DFT results

RuIrSi2, (110) film, about 15 Å thick, with Ni for the outermost Ru by PBEsol → work function φ 4.9 eV
InAgTe₂ [R3m, No. 160], (112̄0)-oriented surface, film thickness 9.3 Å by PBE → electron affinity (EA) 4.4 eV
Pt₃SSe₅ [Cm, No. 8], Sb_Se defect (site 5 of 5), substitution level 1/15 by LDA (remark: doubtful: it includes the strain energy of another functional's geometry) → substitution energy E_sub -0.2 eV
2H-SnS₂, sheet, layer count 3 by r2SCAN → electron affinity (EA) 5.4 eV; vs measured: SnS2 (P-3m1): electron affinity = 4.16 eV (single crystal, 300 K, slight surface contamination, possible band bending, XPS and IPES)
Ni₂Co₂Fe [I4/mmm, No. 139], (1 1 0)-oriented surface, film thickness 7.0 Å by PBE → mean density of states in a window of roughly ±0.2 eV centred on EF 1.236 states/eV per atom, spin polarization near EF -73.68 %, largest local spin magnetic moment μ_spin 2.929 Bohr magnetons
BiSbSeTe2 [Cm], (010) surface, 4.2 Å film by WC → VBM depth below vacuum 4.8 eV
NbSiC2 [R3m], (11-20) surface, 4.8 Å film by PET-OMAD-S (machine-learned potential) → surface formation energy 2.0 J m⁻²
Ba₂P [R3̄m, No. 166], (101̄1)-oriented surface, film thickness 7.8 Å by PBEsol → mean density of states in a window of roughly ±0.2 eV centred on EF 0.610 states/eV per atom
Ni3Ga, (111) film, about 8 Å thick, with Si for the outermost Ga by PBEsol → average nearest-neighbour interatomic distance 2.425 Å, thickness between the outermost atoms 6.015 Å, dNN between a substituted site and the rest of the film 2.392 Å
ordered ZrS₀.₅Se₀.₇₅Te₀.₇₅ [P3m1, No. 156], V_Zr⁰ defect (site 1 of 4), relative to the pure elements, supercell of 48 atoms by r2SCAN (remark: doubtful: it includes the strain energy of another functional's geometry) → defect formation enthalpy ΔHf 4.6 eV
low quartz (SiO₂) by HSE06 → computed E_gap 7.6 eV; vs measured: band gap = 9.0 eV (quartz, approximate)
D03 Mn₃Si, V_Si⁰ defect, 32-atom supercell, Si-rich conditions by PBEsol (remark: doubtful) → defect formation enthalpy ΔHf 4.1 eV